Calculated properties

PBE0-D3(BJ)//ωB97X-D3(BJ) predicts that the association complex formed by TiHCl3 and BH3 in the gas phase before they exchange ligands to yield TiH2Cl2 and BH2Cl (singlet) (remark: not checked against measurements) has an enthalpy at 298 K relative to the separated reactants of -202.1 kJ/mol.
HSE06 ΔSCF on r2SCAN geometries predicts that aluminum on a lattice site adjacent to silicon on a lattice site in carbon (Fd-3m, No. 227) (charge +1, atom: Si with 3 C at 1.79 Å and 1 Al at 2.22 Å, part of the defect) (remark: such values missed their lab check; one k-point can split like atoms by about 0.3 eV; the frozen core may make Si's shifts 10 to 20% too large) has a core-level Si 2p binding-energy shift (relative to Si on C's site at charge 0) of 1.79 eV.
PBE0-D3(BJ)//ωB97X-D3(BJ) gives gaseous SeCl(NHtBu) (name: (tert-butylamido)chloroselenium) (remark: not checked against measurements; the ion is at best metastable) an adiabatic ionization energy of 7.97 eV.
r2SCAN+rVV10 predicts that a free-standing (011) slab of nonpolar orthorhombic (Pbcn) Hf0.5Zr0.5O2 with 8 cation layers (indexed on a 4.9 × 5.7 × 5.2 Å cell, Hf and Zr in alternate planes, with 3 H2O taken up on each face per 38 Å² cell) (remark: not checked against measurements; sensitive to the arrangement of H) has a mean bond length of O bound to 2 cations (at the face with the higher vacuum level) of 1.99 Å, a mean Bader charge of O bound to 2 cations (at the face with the higher vacuum level) of -1.28 e, a mean bond length of O bound to 3 cations (at the face with the higher vacuum level) of 2.11 Å, a mean Bader charge of O bound to 3 cations (at the face with the higher vacuum level) of -1.33 e, a mean bond length of OH bound to 1 cation (at the face with the higher vacuum level) of 2.08 Å and a mean Bader charge of OH bound to 1 cation (at the face with the higher vacuum level) of -0.69 e.
ωB97M-V/C-PCM//B3LYP-D4 gives Al-N bond breaking by F⁻(aq) in AlN modeled as an AlCl2(H2O)-NHAl(OH)2(H2O) cluster (3 further explicit waters, etchant at 1 mol/L, a path on which the metal first binds the new group) (remark: this method missed its lab check; the metal has fewer neighbors than in many solids, so may react far more easily than its film; the metal may hold too few waters; ωB97M-V's barriers on metals are below measured ones; forms with a further bridge, which can be much lower, were left out) a Gibbs energy barrier at 25 °C (largest rise from the reactants or any minimum reached first) of 52.3 kJ/mol and a log10 of the Eyring rate per bond in s⁻¹ (25 °C, 1 mol/L of etchant) of 3.6.
ωB97M-V/SMD//B3LYP-D4 gives the second intermediate in the aqueous cleavage of the Si-O bond of Si(C6H5)(OH)2-OSiH3 (a cluster model of a low-k film or a silane's monolayer) by HF (3 further explicit waters, etchant at 1 mol/L, associative path; at this point: adduct) a Si-O Wiberg bond order (bond to the leaving group) of 0.35, an intrinsic atomic orbital charge on the central Si of 1.83 e, an intrinsic atomic orbital charge on the leaving O of -0.86 e and a Si-F Wiberg bond order (new bond) of 0.51.
optB86b-vdW on r2SCAN geometries predicts that vacancy-assisted beryllium migration in ruthenium monosilicide (Pm-3m, No. 221) (on Ru's site, paired with a vacancy of Ru) (remark: not checked against measurements) has a solute-vacancy binding energy (positive if they attract) of 0.11 eV.
GGA-PBEsol gives Pca2₁ ZrO2 with 6.25% Ga on cation sites, compensated by vacancies on 1.56% of O sites ((001) film at -3% biaxial strain, one quasi-random Zr30Ga2O63 cell, uniform polarization reversal through the tetragonal structure) (remark: not checked against measurements) a switching barrier of 52.0 meV per formula unit, an energy of the reversed state relative to the start, with the dopants left in place of 37.9 meV per formula unit and a spontaneous polarization (half the charge switched along c) of 54.8 μC/cm².
G0W0@ωB97X-D3(BJ)//ωB97X-D3(BJ) gives gaseous SiF3(OH) (name: trifluoro(hydroxy)silane) a binding energy of occupied level 7 (counted from the highest, with levels of like energy grouped) of 19.5 eV.
ωB97M-V//r2SCAN+rVV10 gives ZrCp(NMe2)3 adsorbed on a free monolayer of WSe2 (coverage 0.66 per nm², intact) (remark: not checked against measurements) an adsorption energy (negative if bound) of -0.93 eV.
HISS predicts that an O vacancy with added NH near the interface of nitrided SiO2 on the polar faces of 4H-SiC (0.9 Å into the amorphous SiO2 from interface 1, the Si face, (0001), of 4H-SiC against nitrided SiO2) (remark: one site in one model; the passivant doesn't stay bonded at the defect; includes a wider rearrangement of the stack; the same calculation in HSE06 missed its lab check) has a transition level above valence band of 4H-SiC (0/-2) of 3.58 eV.
PBEsol ΔSCF on r2SCAN+rVV10 geometries gives a surface Ir atom (bonded to O and 9 Ir, and to O of the adsorbate; 1.1 Å below the adsorbate-free surface's top heavy atom; one of 2 alike) beside intact adsorbed HCHO on Ir(111)-(2×2) with 0.25 ML of O in fcc sites (coverage 0.98 per nm²) (remark: at best metastable, as a reacted form is lower) a core-level Ir 4f7/2 binding energy (from the Fermi level, calibrated to one measured line) of 61.03 eV and a core-level Ir 4f7/2 binding-energy shift (relative to the substrate's own line) of 0.23 eV.
r2SCAN meta-GGA predicts that a carbon-for-oxygen substitution adjacent to a missing oxygen atom in ferroelectric orthorhombic hafnium dioxide (charge -4, at a 3-fold site of O, C1 symmetry, local vibrational mode: the only one, mainly a stretch of Hf-C) has a share of the mode's kinetic energy (on the defect's C) of 0.85.
rev-vdW-DF2//r2SCAN+rVV10 gives the reaction N2H4(g) → NH2* + NH2* (dissociative adsorption; NH2 goes to the In rest atom and NH2 to the In adatom) at an adatom and the nearest rest atom (bare In and bare In) on clean InN(0001) 2x2, In adatom model (1.30 nm² cell) (remark: not checked against measurements; its electronic state is in doubt) an adsorption energy before reaction (negative if bound) of -1.92 eV and a reaction energy (from the separated reactants to the product) of -3.30 eV.
LAK with a full core hole on r2SCAN geometries predicts that an O atom (neighbours Ga at 1.84 Å (which has 4 O), Ga at 1.89 Å (5 O), Zn at 1.94 Å (4 O)) in amorphous multicomponent oxide with In, Ga and Zn cations in a mole ratio of 2:3:1 (defect-free, quenched sample 3, 1 eV broadening, energy scale calibrated to ZnO's measured peak) (remark: not checked against measurements; a learned potential made the glass) has a peak cross-section of the O K-edge absorption (1st of 2 peaks) of 1.55 Mb and a peak cross-section of the O K-edge absorption (2nd of 2 peaks) of 0.42 Mb.
r2SCAN meta-GGA gives interstitial H in amorphous In-Si oxide (In:Si = 5:1) (mean over sites) (remark: a learned potential made the glass; not checked against measurements; the RPA puts such levels lower in energy; some of its traps are shallow in r2SCAN, and may ionise in a larger cell) a transition level below conduction band (+1/-1) of -0.88 eV and a transition level below conduction band (+1/-1, after any downhill hop at each charge) of -0.96 eV.
HSE06 hybrid DFT predicts that the nitrogen-vacancy–oxygen complex near the interface of SiO2-capped GaN(1-100) (0.5 Å into the GaN from interface 1) (remark: one site in one model; a metastable level; this method missed its lab check) has a transition level above valence band of GaN (+1/0) of 3.15 eV and a transition level above valence band of GaN (0/-1) of 2.72 eV.
HSE06 hybrid DFT predicts that Si3N4/Si(111) interface with a nearby nitrogen vacancy (5.4 Å into the amorphous Si3N4 from interface 1, at a site bonded to 3 Si) (remark: one site in one model; the defect moves or rebonds away from this site; this method missed its lab check) has a transition level above valence band of Si (+1/-1) of 0.58 eV, a transition level below conduction band of Si (+1/-1) of 0.54 eV, a transition level above valence band of amorphous Si3N4 (+1/-1) of 2.05 eV and a transition level below conduction band of amorphous Si3N4 (+1/-1) of 2.40 eV.
optB88-vdW//rev-vdW-DF2 gives SiH3SiHSiH3 adsorbed on Si-terminated CoSi2(111) precovered with 3.4 (EtCp) per nm² (1.49 nm² cell) (remark: the same calculation in rev-vdW-DF2 missed its lab check on clean surfaces; an adsorbate has partly split; the layer has a lower arrangement that the search missed) a formation energy (against SiH4(g) and H2(g)) of 0.58 eV.
HSE06 hybrid DFT gives Pd on Sb's site in rhombohedral Sb2Te3 (R-3m) (remark: a further charge may be stable; this method missed its lab check) a highest stable charge of 0.00 e.
HSE06 hybrid DFT gives a lithium-for-zinc substitution adjacent to a tin-for-gallium substitution in indium gallium zinc oxide (P2/m, No. 10) (with its cations ordered, net spin 1 μB at charge +1 and 0 μB at charge 0) (remark: such values missed their lab check) an effective phonon energy (charge +1, along the +1/0 configuration coordinate) of 27 meV, a relaxation energy (charge 0, from the geometry of charge +1) of 1.20 eV, a Huang Rhys factor (charge 0, from the geometry of charge +1) of 33, an effective phonon energy (charge 0, along the +1/0 configuration coordinate) of 32 meV and an emission width at 0 K (electron capture at charge +1) of 0.52 eV.
ωB97M(2) with measured sublimation enthalpies and rev-vdW-DF2's formation energy of the solid predicts that the reaction 3/2 [Cu(iPr-amd)]2(g) + 4 Al(CH3)3(g) → Cu3Al(s) + 3 Al(iPr-amd)(CH3)2(g) + 3 C2H4(g) + 3 H2(g) (iPr-amd: N,N'-diisopropylacetamidinate) (remark: the same calculation in ωB97M-V missed its lab check) has a reaction enthalpy at 298 K of -2.75 eV.
G0W0@ωB97X-D3(BJ)//ωB97X-D3(BJ) gives gaseous AlMe(Me-amd) (name: (N,N'-dimethylacetamidinato)(methyl)aluminium) (remark: not checked against measurements) a binding energy of occupied level 1 (counted from the highest, with levels of like energy grouped) of 6.3 eV, a binding energy of occupied level 2 (counted from the highest, with levels of like energy grouped) of 8.4 eV, a binding energy of occupied level 3 (counted from the highest, with levels of like energy grouped) of 9.6 eV, a binding energy of occupied level 4 (counted from the highest, with levels of like energy grouped) of 9.9 eV, a binding energy of occupied level 5 (counted from the highest, with levels of like energy grouped) of 11.6 eV and a binding energy of occupied level 6 (counted from the highest, with levels of like energy grouped) of 12.1 eV.
r2SCAN+rVV10 gives the reaction C3H7* → H* + C3H6(g) (β-hydride elimination; the group's β H atom goes to a surface Ge atom that is two bonds from its site) at the two atoms of one dimer (Ge-C3H7 and Ge-H) on otherwise clean Ge(001)-2×1 (2.56 nm² cell) a H-Ge distance at the transition state (a bond that the reaction forms) of 1.62 Å, a C-H distance at the transition state (a bond that the reaction breaks) of 1.95 Å, a Ge-C distance at the transition state (a bond that the reaction breaks, shorter of two) of 2.20 Å, a Ge-C distance at the transition state (a bond that the reaction breaks, longer of two) of 3.13 Å and a lower bound on the transition state's imaginary frequency of 491 cm-1.
optB86b-vdW on r2SCAN geometries predicts that vacancy-assisted iridium migration in divanadium nitride (P-31m, No. 162) (on V's site, paired with a vacancy of V) (remark: not checked against measurements) has a solute-vacancy binding energy (positive if they attract) of 0.51 eV.
BEEF-vdW + harmonic transition-state theory on rescaled rev-vdW-DF2 geometries and vibrations gives oxygen in-diffusion at Ru(10-10) (the most weakly bound atom of an adsorbed layer of 4.3 O atoms/nm² (3 per cell), with the others left on the surface, from its most stable site on the surface to that up to 2.15 Å deep) (remark: not checked against measurements; rough, as the saddle is mainly a motion of other atoms; the saddle leads to a state with another adatom moved) a log10 of the rate constant in s⁻¹ (200 °C) of -21.2, a log10 of the rate constant in s⁻¹ (300 °C) of -15.1 and a log10 of the rate constant in s⁻¹ (400 °C) of -10.9.
r2SCAN-D4//ωB97X-D3(BJ) gives the gas-phase dissociation Hf(NHMe)(NMe2)3 → Hf(NMe2)3 + NHMe (remark: not checked against measurements) a bond dissociation energy at 0 K of 4.06 eV.
r2SCAN-D4/SMD//B3LYP-D4 gives In–P bond cleavage in In(OH)2(H2O)-PH2 (a cluster model of InP) by OH⁻ in aqueous solution (4 further explicit waters, etchant at 1 mol/L, an alternative to the lowest path found, hydrolysis) (remark: this method missed its lab check; the metal has fewer neighbors than in many solids, so may react far more easily than its film; the metal may hold too few waters; ωB97M-V's barriers on metals are below measured ones) a Gibbs energy barrier at 25 °C (largest rise from the reactants or any minimum reached first) of 102.9 kJ/mol.
r2SCAN+rVV10 predicts that non-polar orthorhombic (Pbcn) HfO2 with Sr on 3.12% of the cation sites and Mo on 3.12% of the cation sites (stress-free, one quasi-random Hf30SrMoO64 cell) has an effective coordination number of O of 2.8 and a mean bond length of O of 2.071 Å.
r2SCAN meta-GGA predicts that a (110)-oriented surface of BZO (Pm-3m, No. 221) (cubic perovskite structure, 17.8 Å slab, relaxed in the 1×1 cell, a cut that shares one atomic plane's atoms between the two sides, with O outermost on both sides, for the Ba atom 0.94 Å below the outermost atom) has an outward displacement from the bulk site of 0.09 Å, a lateral displacement from the bulk site of 0.03 Å, a Bader charge of 1.58 e and a shortest Ba-O distance of 2.611 Å.
LAK on r2SCAN geometries predicts that an O atom (bonded to 1 In and 3 Zn; 2.98 Å from the defect) at an O vacancy (charge +2; the missing O was bonded to 3 In and 1 Zn; nearest metals Zn at 1.8 Å, In at 2.5 Å, In at 2.7 Å, In at 2.7 Å and Zn at 3.0 Å) in amorphous In-Zn oxide (In:Zn = 1:1) (remark: such values missed their lab check; a learned potential made the glass; includes a lasting rearrangement of the glass) has a quadrupole coupling C_Q of ¹⁷O of -2.75 MHz.
GGA-PBEsol predicts that the Ruddlesden-Popper phase Sr4Ti3O10 with 1 La-for-Sr and 1 Sc-for-Ti substitutions per 2 formula units (lowest arrangement found, stress-free, space group P1) (remark: not checked against measurements; the Ruddlesden-Popper cell can't hold tilts that may lower it) has a lowest zone-center optical phonon (34-atom cell, no LO-TO splitting) of 52 cm-1 and a highest zone-center optical phonon (34-atom cell, no LO-TO splitting) of 794 cm-1.